Compound & Functional & Result \\
\hline
Au on Pd(100) at +2% strain, at 330 K and 0.03 ML/s & VASP (PBE) & terrace diffusion barrier 0.644 eV; E$_{a}$ for step descent 0.518 eV; base-10 logarithm of the areal density of islands in cm⁻² 12.73; seed-layer fraction not covered at 1 monolayers 3.32 %; atoms exchanged into the seed 0.2 % \\
Pd grown on Rh(100) at 440 K with a deposition rate of 0.1 ML/s & VASP (PBE) & terrace diffusion barrier 0.694 eV; base-10 logarithm of the areal density of islands in cm⁻² 12.28; seed-layer fraction not covered at 1 monolayers 10.7 %; atoms exchanged into the seed 0.0 % \\
Pd(100) homoepitaxy at 390 K and a deposition rate of 0.05 ML/s & VASP (PBE) & terrace diffusion barrier 0.737 eV; E$_{a}$ for step descent 0.901 eV; base-10 logarithm of the areal density of islands in cm⁻² 12.70; seed-layer fraction not covered at 1 monolayers 31.0 %; atoms exchanged into the seed 0.0 % \\
Rh(100) homoepitaxy at 490 K and a deposition rate of 0.003 ML/s & DFT-PBE & terrace diffusion barrier 0.912 eV; E$_{a}$ for step descent 1.21 eV \\
Cu(100) homoepitaxy at 380 K and a deposition rate of 1.5 ML/s & DFT-PBE & terrace diffusion barrier 0.553 eV \\
Ag(100) homoepitaxy at 390 K and a deposition rate of 100 ML/s & DFT-PBE & terrace diffusion barrier 0.434 eV; E$_{a}$ for step descent 0.500 eV \\